C10H18N2O7 (space group Pc, no. 7), (010) face, a half-occupied layer of H termination above HO (out of CHO), H (out of CH), CH, CH (out of CH2), C (out of CH3), H, O, C (out of CON), ON (out of CON), 3 H (out of CH3), H (out of CH2), C (out of CH), C (out of CHO), H, a half-occupied layer of H and H, from the bulk band edges by HSE06 → ionization potential 7.60 eV
magnesium nickel oxide (Mg7NiO8) (space group P4/mmm, no. 123), vacancy-mediated O self-diffusion, ion charge: -2, path: the easiest by HSE06 on a learned potential's paths → migration barrier 2.39 eV
CaCu5-type SrCu5 (space group P6/mmm, no. 191), (10-11) face, a half-occupied layer of Cu termination above Cu and SrCu2 by r2SCAN → outer atoms move out from slab middle (Cu) -0.21 Å
potassium copper sulfide (KCuS) (space group Pnma, no. 62), Zn_Cu, in the growth that favours it most by r2SCAN+rVV10 with HSE06 band edges → formation energy with Fermi level at valence band top (charge +1) 0.30 eV, formation energy with Fermi level at valence band top (charge 0) 2.25 eV, formation energy with Fermi level at valence band top (charge -1) 4.71 eV